Computed values

IrZr$_5$Sb$_3$ (No. 193), (11-20) facet by DFT (r2SCAN) -> surface energy σ 1.27 J/m²
Nb$_2$LaBaO$_3$N$_3$ (No. 146), (01-15) facet by DFT (r2SCAN) -> surface energy σ 1.24 J/m²
Mo$_3$TiSr$_4$O$_{12}$ (No. 123), (1 0 0) facet by DFT (r2SCAN) -> surface energy σ 1.30 J/m²
Bi$_4$AsO$_4$Te (No. 65), (2 0 1) facet by DFT (r2SCAN) -> surface energy σ 0.23 J/m²
TaTiSbO$_6$ (No. 5), (1 0 0) facet by DFT (r2SCAN) -> surface energy σ 0.60 J/m²
Zn$_2$Nb (No. 194), (11-21) facet by DFT (r2SCAN) -> surface energy σ 2.16 J/m²
NiTaGe (No. 62), (1 1 2) facet, without spin polarization by DFT (r2SCAN) -> surface energy σ 2.03 J/m²
SrIF$_5$ (No. 8), (1 0 0) facet by DFT (r2SCAN) (remark: may be polar) -> surface energy σ 0.41 J/m²
Na11LiAl4F24 (R-3), (01-12) surface by DFT (r2SCAN) -> surface energy σ 0.59 J/m²
GaIn$_2$Cu$_3$Se$_6$ (No. 5), (0 0 1) facet by DFT (r2SCAN) -> surface energy σ 0.41 J/m²
Sn$_4$S$_5$ (No. 87), (1 0 0) facet by DFT (r2SCAN) (remark: perhaps lowered by a distortion) -> surface energy σ 0.12 J/m²
PtPdAg$_2$S$_4$ (No. 55), (0 1 0) facet by DFT (r2SCAN) -> surface energy σ 0.65 J/m²
Bi$_4$In$_4$YLa$_3$Sb$_4$ (No. 6), (1 1 -4) facet by r2SCAN+rVV10 -> surface energy σ 0.71 J/m²
GaReSi (No. 129), (1 0 3) facet by DFT (r2SCAN) -> surface energy σ 2.15 J/m²
IrInAs (F-43m), (331) surface by DFT (r2SCAN) (remark: perhaps lowered by a distortion) -> surface energy σ 0.66 J/m²
Ga$_4$HgAs$_4$Te (No. 1), (1 0 1) facet by r2SCAN+rVV10 -> surface energy σ 0.66 J/m²
OsTaSb$_3$ (No. 116), (1 0 3) facet by DFT (r2SCAN) (remark: perhaps lowered by a distortion) -> surface energy σ 0.68 J/m²
InCo$_2$Sc (No. 225), (1 0 0) facet by DFT (r2SCAN) -> surface energy σ 1.80 J/m²
CsAsS (No. 12), (1 1 1) facet by r2SCAN+rVV10 (remark: perhaps lowered by a distortion) -> surface energy σ 0.21 J/m²
HoYO$_4$ (No. 8), (2 0 1) facet by DFT (r2SCAN) -> surface energy σ 1.13 J/m²
In$_2$BrCl$_2$ (No. 123), (2 2 1) facet by r2SCAN+rVV10 (remark: perhaps lowered by a distortion) -> surface energy σ 0.05 J/m²
Zn4In2As3I5 (Amm2), (011) surface by r2SCAN+rVV10 (remark: may be polar) -> surface energy σ 0.37 J/m²
BiYO$_3$ (No. 161), (10-10) facet by DFT (r2SCAN) -> surface energy σ 0.95 J/m²
Bi$_2$SnGa$_2$ (No. 139), (0 0 1) facet by r2SCAN+rVV10 -> surface energy σ 0.40 J/m²